crystal; symmetry; case; theory; remark; result
Ga2Al2Ba; No. 35; m/n superlattice, m = 2, n = 2; PET-OMAD-S (machine-learned potential); -; incompressibility 50 GPa
MgGeAsP; No. 24; m/n superlattice, m = 1, n = 1; DFT-r2SCAN; -; hole eff. mass (directional harmonic avg.) 0.248 mₑ
Ga4P2SbAs; No. 8; m/n superlattice, m = 1, n = 1; DFT-PBEsol; -; "density ρ 4.920 g cm⁻³; mean distance to the closest neighbouring atom 2.408 Å; unit-cell parameter a 14.85 Å; b 3.992 Å; c-axis lattice parameter 6.910 Å; conventional unit-cell parameter β 117.6 °"
TiZrBa2O6; No. 123; m/n superlattice, m = 1, n = 1; GLLB-SC; doubtful; CBM effective mass 0.92 mₑ
Zn2PBr; -; sheet, two layers, parallel, Br over Zn; PBE+D3(BJ); -; bilayer binding energy 0.287 J/m^2
GaAlPAs; No. 115; m/n superlattice, m = 2, n = 2; DFT-PBEsol; -; mean atomic volume 21.5 Å^3/atom
SnSTe; -; sheet, two layers, parallel, Te over Te; rev-vdW-DF2; -; computed bandgap energy 0.00 eV
CoIrSi2; No. 26; -; WC; -; mean density of states in a window of roughly ±0.4 eV centred on E_F 0.425 states/eV per atom
OsAsP; No. 10; m/n superlattice, m = 1, n = 1; GW (G0W0@PBE); -; computed bandgap energy 0.85 eV
WSeTe; -; 2D sheet, two monolayers stacked with a 180° twist, tellurium above selenium; LDA (VWN); -; computed direct band gap 0.913 eV
AlInAsP; No. 25; -; PET-OMat-S (machine-learned potential); -; mean atomic volume 24.8 Å^3/atom
PtPdZr2Si4; No. 6; m/n superlattice, m = 1, n = 1; DFT-PBEsol; -; mean density of states in a window of roughly ±0.4 eV centred on E_F 0.325 states/eV per atom
PbCdCs2Br6; No. 225; -; PBE0@PBE; -; computed bandgap energy 3.22 eV
ordered WSe1.75S0.25; No. 8; -; DFT (LDA); doubtful: it includes the strain energy of another functional's geometry; formation enthalpy -0.60 eV/atom
MoSSe; -; sheet, two layers, parallel, S over a hollow; vdW-DF-C09; -; bilayer binding energy 0.496 J/m^2
In2CuAgSe2S2; No. 5; m/n superlattice, m = 1, n = 1; AM05; -; mean atomic volume 24.6 Å^3/atom
cubic CsGeBr3; -; -; DFT-PBEsol; -; computed bandgap energy 0.32 eV
ordered RhSi0.5Ge0.5; No. 14; m/n superlattice, m = 2, n = 2; RPBE; doubtful: it includes the strain energy of another functional's geometry; formation enthalpy -0.59 eV/atom
GaS; -; 2D sheet; PBE+D3; -; electron affinity (EA) 3.69 eV
Fe2CoRhN; P4/mmm; 2 + 2 superlattice; DFT-PBE; -; "density ρ 8.479 g cm⁻³; mean distance to the closest neighbouring atom 2.051 Å; unit-cell parameter a 3.837 Å; c-axis lattice parameter 15.30 Å; mean Co–neighbor distance (2 nearest neighbors) 2.217 Å; mean Rh–neighbor distance (2 nearest neighbors) 2.354 Å"
ordered Zr0.5Ti0.5S2; No. 164; -; PBE+D3(BJ); -; "unit-cell parameter a 3.509 Å; c-axis lattice parameter 11.23 Å; density ρ 3.706 g cm⁻³; mean distance to the closest neighbouring atom 2.488 Å; mean S–neighbor distance (3 nearest neighbors) 2.488 Å"
AsSbSe2Te; -; 2D sheet; PBEsol+D3(BJ); doubtful: it includes the strain energy of another functional's geometry; formation enthalpy 0.02 eV/atom
ZrTiWN3; P3m1; -; DFT-r2SCAN; -; mean atomic volume 10.5 Å^3/atom
TaBiPb2O6; No. 38; -; DFT-PBEsol; -; "unit-cell parameter a 8.058 Å; b 6.337 Å; c-axis lattice parameter 6.499 Å; density ρ 9.009 g cm⁻³; mean distance to the closest neighbouring atom 2.066 Å; mean Pb–neighbor distance (3 nearest neighbors) 2.367 Å"